RbCrSe₂O₈ (space group P3̄), up-up-down magnetic order by HSE06 → total magnetic moment per atom 0.08 μB/atom
FeCoNi₂ (space group I4/mmm), biaxially strained by +2.4% in the (001) plane by r2SCAN → total magnetic moment per atom 1.51 μB/atom
BaVBr₆ (space group R3̄) by r2SCAN → total magnetic moment per atom 0.12 μB/atom
MnPtS₄ (space group C2/m) by rev-vdW-DF2 → total magnetic moment per atom 0.47 μB/atom
MnIrPt₆ (space group I4/mmm), under biaxial strain of +2.4% in the (001) plane, other dimensions fixed by PBEsol → total magnetic moment per atom 0.00 μB/atom
Fe₅Ge (space group P3̄m1) by PBEsol → total magnetic moment per atom 1.65 μB/atom
MnPd₇ (space group R3̄m) by r2SCAN → total magnetic moment per atom 0.13 μB/atom
Cs₄CrGeBr₁₂ (space group R3̄m), -3% axial strain in the [0001] direction by PBEsol → total magnetic moment per atom 0.12 μB/atom
FeSnPb (space group Ima2), AFM, alternating (110) planes by r2SCAN → total magnetic moment per atom 0.00 μB/atom
Pb₂RuTaO₆ (space group P4/mmm), under 15 GPa pressure by r2SCAN+SOC → total magnetic moment per atom 0.10 μB/atom
FePt₆Pd (space group P4/mmm) by SCAN → total magnetic moment per atom 0.62 μB/atom
MnFe₅PtPd (space group Amm2) by WC → total magnetic moment per atom 2.16 μB/atom
Co3CuAl2 (space group P3m1) by PBEsol (remark: doubtful) → total magnetic moment per atom 0.61 μB/atom
RuNi₂Pt₂Pd (space group P4/mmm), biaxially strained by +1% in the (001) plane by PBEsol → total magnetic moment per atom 0.23 μB/atom
Fe₃Ni (space group Cmmm) by HSE06 → total magnetic moment per atom 2.29 μB/atom
Co₇Al (space group Fm3̄m) by r2SCAN → total magnetic moment per atom 1.43 μB/atom